Mo (Im-3m), kink in the step along [1-11] on the (110) surface, unreconstructed, from the vicinal (13 11 -4) surface with kinks 9.0 Å apart and terraces 9.2 Å wide, for the Mo atom with 11 neighbours within 3.25 Å by GGA-PBEsol → outward displacement from the bulk position normal to the vicinal surface -0.01 Å, mean bond-length relaxation (d − d_bulk)/d_bulk -0.8 %, mean energy of the filled d states (EF set to zero) -2.49 eV
cubic ruthenium aluminide (Pm-3m), ledge along [011] on the (100) surface terminated by the Al layer, unreconstructed, one layer high, from the vicinal (6 -1 1) surface with terraces 12.6 Å wide, third lowest-energy edge termination in PBEsol at midway chemical potentials, whose least coordinated atom is Al with 7 neighbours, with 1 fewer Al atom per period than the crystal and its terraces would have, for the Al atom with 10 neighbours within 3.09 Å by GGA-PBEsol → outward displacement from the bulk position normal to the vicinal surface -0.08 Å, mean bond-length relaxation (d − d_bulk)/d_bulk -1.2 %